DFT results

When Fe on Al's site in wurtzite AlN (P63mc) (charge 0, spin 5/2, about C3v symmetry, nucleus: Al with 4 N at 1.88 to 1.90 Å, 3.12 Å from the atom with the most spin, mean of 9 alike) is calculated with HSE06, the e²qQ/h of ²⁷Al is 1.76 MHz, the nuclear quadrupole coupling asymmetry η is 0.41, the spin-up minus spin-down electron count in the atom's Voronoi cell is 0.010 electrons, the integrated s spin density inside the atomic PAW sphere is 0.002 electrons, the Np↑ − Np↓ in the atom's PAW sphere is 0.003 electrons and the atomic d spin population ρd (PAW sphere) is 0.003 electrons. We ran HSE06 on arsenic vacancy near the interface of (110)-oriented GaAs with HfO2 (d = 7.1 Å from interface 1 on the GaAs side, upper GaAs (110) face contacting HfO2, 4×Ga coordination) (remark: one site in one model; the defect moves or rebonds away from this site) and found that its spin-only total magnetic moment of the supercell, charge state -2 is 1 μ_B, its shortest Ga-Ga distance across the vacancy in charge state -2 is 2.47 Å and its peak single-atom spin from Hirshfeld population analysis, on Ga, in the -2 charge state is 0.17 μ_B. When Ge at the [1-100](11-22) STGB in hcp Ru (tilt axis [1-100], boundary plane (11-22)) (areal solute density 1/0.95 nm⁻²) is calculated with PBEsol (remark: only its sign in r2SCAN was checked against measurements), the ΔW_sep per solute atom (Rice-Wang), solute at the most stable site of either fracture surface, negative for embrittlement is -1.87 eV. We ran harmonic transition-state theory on optB88-vdW//rev-vdW-DF2 on SiF2CH3* → CH3* + SiF2* on Si/Ti-terminated Ti5Si3(0001) (remark: the same calculation in rev-vdW-DF2 missed its lab check on barriers; the program warned about an electronic state) and found that its log10 kf(200 °C) in s⁻¹ is -3.0, its log10 kf(300 °C) in s⁻¹ is -0.1, its log10 kf(400 °C) in s⁻¹ is 1.9 and its 300 °C reverse rate constant per site at unit coverages, log10(k/s⁻¹) is -2.2.